First-principles data

At the SOGGA level, Ga₂Cu₃Sc [P6₃/mmc, no. 194] shows a DOS near E_F (about ±0.4 eV) of 0.362 states/eV per atom. According to r²SCAN, the (001) surface of BaAuGe2 [Cmcm] (6.7 Å film) has a workfunction of 3.4 eV.